Nb9 Ta2(001) surface in C2/m, film 18.6 angstroms in thickness; r²SCAN+SOC; vacuum work function 3.85 eV
Fe1 Ni1 Ti4(100) surface in Cmmm, film 8.4 angstroms in thickness; DFT-r2SCAN; vacuum work function 3.98 eV
Cu1 Sr2(100) surface in I4/mmm, film 9.5 angstroms in thickness; rev-vdW-DF2; vacuum work function 3.04 eV
TiAl2 in P63/mmc, (10-10) surface, 4.4 Å film; DFT-PBEsol; vacuum work function 4.14 eV